## Mn1 Ta5 (P4/mmm)
DFT-HSE06 results
heat of formation: 0.17 eV atom⁻¹

## Ba3 Br2 H6 Sr1 (Cm)
optPBE-vdW results
volume: 21.2 Å³/atom

## CsRbZnS (F-43m)
DFT-r2SCAN results
lowest ω_opt(Γ) (< 0 if imaginary): 55.96 cm^-1
average high-frequency dielectric constant: 5.619
long-wavelength index of refraction (isotropic average): 2.370
signed birefringence (nε − nω): 0.000

## ZrCo2P2 (P-3m1), at 4.5 GPa
DFT (LDA) results
density of states N(E) averaged over approximately EF ± 0.2 eV: 0.794 states/eV per atom

## Mo1 O8 Si1 Y2 (I-4), +2.4% biaxial strain in the (001) plane
DFT-PBEsol results
strain energy: 12.77 meV per atom
half-trace of the in-plane stress tensor (compression negative): 7.159 GPa

## spinel Ni2GeO4, -2% biaxial strain in the (001) plane
DFT-PBEsol results
magnetization M: 0.57 Bohr magnetons per atom

## Mg2 O4 Zr1 (Pbam)
rigid-ion Morse (force field) results
bulk modulus: 143 GPa

## In1 Sc1 Se2 (R-3m)
MACE-MPA-0 (machine-learned potential) results
volume: 25.9 Å³/atom